Calculated properties

3R-MoSeS (space group R3m) by r2SCAN+rVV10 → pressure shift rate of the highest-frequency vibrational mode 2.2 cm-1/GPa, Grüneisen parameter γi of the highest-wavenumber mode 0.20, smallest Gruneisen parameter of phonon modes at 50 cm-1 and above 0.2, bulk modulus (K) 39 GPa